Q: What does r²SCAN give for orthorhombic La(CO3)(OH) in No. 19?
A: The lanthanum phonon band centre is 133 cm-1, the hydrogen phonon band centre is 1604 cm-1, the carbon phonon band centre is 1012 cm-1 and the oxygen phonon band centre is 464 cm-1.

Task: estimate the r²SCAN result for V3N2 in R-3c.
Answer: vanadium phonon band centre 273 cm-1 and nitrogen phonon band centre 571 cm-1

Q: What does r²SCAN give for alpha-MoB?
A: The molybdenum phonon band centre is 221 cm-1 and the boron phonon band centre is 566 cm-1.

Q: What does r²SCAN give for orthorhombic Y2Mo3O12 in No. 60?
A: The yttrium phonon band centre is 183 cm-1, the molybdenum phonon band centre is 302 cm-1 and the oxygen phonon band centre is 415 cm-1.

Q: What does r²SCAN give for Sr3CrN3 in P63/m?
A: The centroid of the phonon DOS is 288 cm-1, the Debye characteristic temperature from the first moment of the phonon spectrum is 553 K, the widest gap in the phonon density of states is 399 cm-1, the zero-point vibrational energy (ZPVE) is 53.6 meV per atom and the cV(298 K) is 0.404 kJ/(kg K).

Task: estimate the r2SCAN+U result for Mg2NiO3 in C2/m.
Answer: magnesium phonon band centre 349 cm-1, nickel phonon band centre 230 cm-1 and oxygen phonon band centre 444 cm-1

Q: What does r²SCAN give for P1 S1 Sm1 in No. 62?
A: The samarium phonon band centre is 116 cm-1, the phosphorus phonon band centre is 268 cm-1 and the sulfur phonon band centre is 248 cm-1.

Q: What does r²SCAN give for O12 Sc4 Zr3 in No. 2?
A: The scandium phonon band centre is 272 cm-1, the zirconium phonon band centre is 223 cm-1 and the oxygen phonon band centre is 435 cm-1.

Task: estimate the r²SCAN result for Ba1 O6 Rh1 Te1 in No. 149.
Answer: barium phonon band centre 92 cm-1, rhodium phonon band centre 261 cm-1, tellurium phonon band centre 241 cm-1 and oxygen phonon band centre 447 cm-1

Task: estimate the r²SCAN result for As1 Cd1 H1 Sr1 in No. 186.
Answer: strontium phonon band centre 107 cm-1, cadmium phonon band centre 102 cm-1, arsenic phonon band centre 151 cm-1 and hydrogen phonon band centre 836 cm-1

Q: What does r²SCAN give for O1 Zn1 in No. 156?
A: The zinc phonon band centre is 185 cm-1 and the oxygen phonon band centre is 452 cm-1.

Q: What does r2SCAN+rVV10 give for S2 Zr1 in No. 166?
A: The zirconium phonon band centre is 153 cm-1 and the sulfur phonon band centre is 252 cm-1.

Task: estimate the r2SCAN+rVV10 result for Mo3 S4 Se2 Te2 W1 in No. 156.
Answer: tungsten phonon band centre 161 cm-1, molybdenum phonon band centre 225 cm-1, tellurium phonon band centre 147 cm-1, selenium phonon band centre 192 cm-1 and sulfur phonon band centre 312 cm-1

Q: What does r²SCAN give for Ca1 F2 in No. 136?
A: The calcium phonon band centre is 236 cm-1 and the fluorine phonon band centre is 248 cm-1.

Task: estimate the r2SCAN+rVV10 result for Ag2 P1 Sb1 Sr2 in No. 187.
Answer: strontium phonon band centre 105 cm-1, silver phonon band centre 94 cm-1, antimony phonon band centre 120 cm-1 and phosphorus phonon band centre 187 cm-1

Task: estimate the r²SCAN result for Y1 Zn5 in No. 191.
Answer: yttrium phonon band centre 123 cm-1 and zinc phonon band centre 144 cm-1

Task: estimate the r²SCAN result for Al1 Cs1 F6 Pd1 in No. 62.
Answer: cesium phonon band centre 52 cm-1, palladium phonon band centre 163 cm-1, aluminum phonon band centre 462 cm-1 and fluorine phonon band centre 304 cm-1

Task: estimate the r2SCAN+rVV10 result for CsHoZnTe3 in Cmcm.
Answer: cesium phonon band centre 55 cm-1, holmium phonon band centre 92 cm-1, zinc phonon band centre 128 cm-1 and tellurium phonon band centre 101 cm-1

Task: estimate the r²SCAN result for SrMg2V2O8 in I41cd.
Answer: strontium phonon band centre 103 cm-1, magnesium phonon band centre 321 cm-1, vanadium phonon band centre 426 cm-1 and oxygen phonon band centre 445 cm-1

Task: estimate the r²SCAN result for BeSeO3·H2O in No. 19.
Answer: beryllium phonon band centre 659 cm-1, hydrogen phonon band centre 1670 cm-1, selenium phonon band centre 262 cm-1 and oxygen phonon band centre 460 cm-1

Q: What does r²SCAN give for CuSbF7 in Imma?
A: The copper phonon band centre is 206 cm-1, the antimony phonon band centre is 241 cm-1 and the fluorine phonon band centre is 312 cm-1.

Q: What does r2SCAN+rVV10 give for Cd1 Hg2 Mg1 S4 in No. 121?
A: The magnesium phonon band centre is 259 cm-1, the mercury phonon band centre is 56 cm-1, the cadmium phonon band centre is 97 cm-1 and the sulfur phonon band centre is 244 cm-1.

Q: What does r²SCAN give for Hf6 N8 Sc1 in No. 225?
A: The scandium phonon band centre is 333 cm-1, the hafnium phonon band centre is 146 cm-1 and the nitrogen phonon band centre is 506 cm-1.

Task: estimate the r²SCAN result for Ca1 Mg1 Si1 in No. 62.
Answer: centroid of the phonon DOS 204 cm-1, Debye characteristic temperature from the first moment of the phonon spectrum 392 K, widest gap in the phonon density of states 0 cm-1, zero-point vibrational energy (ZPVE) 38.0 meV per atom and cV(298 K) 0.742 kJ/(kg K)

Q: What does r2SCAN+U give for Cr2 O7 Y2 in No. 88?
A: The yttrium phonon band centre is 162 cm-1, the chromium phonon band centre is 296 cm-1 and the oxygen phonon band centre is 432 cm-1.

Q: What does r²SCAN give for ZrCoGa in P-62m?
A: The zirconium phonon band centre is 162 cm-1, the cobalt phonon band centre is 187 cm-1 and the gallium phonon band centre is 171 cm-1.

Task: estimate the r2SCAN+U result for Ag1 Co1 F5 in No. 15.
Answer: silver phonon band centre 148 cm-1, cobalt phonon band centre 282 cm-1 and fluorine phonon band centre 279 cm-1

Q: What does r2SCAN+rVV10 give for Se1 Te1 Zn2 in No. 160?
A: The zinc phonon band centre is 143 cm-1, the tellurium phonon band centre is 124 cm-1 and the selenium phonon band centre is 152 cm-1.

Task: estimate the r²SCAN result for Na3LiP2O7 in C2221.
Answer: sodium phonon band centre 178 cm-1, lithium phonon band centre 436 cm-1, phosphorus phonon band centre 638 cm-1 and oxygen phonon band centre 501 cm-1

Q: What does r²SCAN give for As1 F6 In1 in No. 148?
A: The indium phonon band centre is 44 cm-1, the arsenic phonon band centre is 341 cm-1 and the fluorine phonon band centre is 333 cm-1.

Task: estimate the r²SCAN result for Cu2 Sb2 Sr1 in No. 129.
Answer: strontium phonon band centre 99 cm-1, copper phonon band centre 114 cm-1 and antimony phonon band centre 114 cm-1

Task: estimate the r²SCAN result for Al2 O4 Sr1 in No. 173.
Answer: strontium phonon band centre 123 cm-1, aluminum phonon band centre 491 cm-1 and oxygen phonon band centre 467 cm-1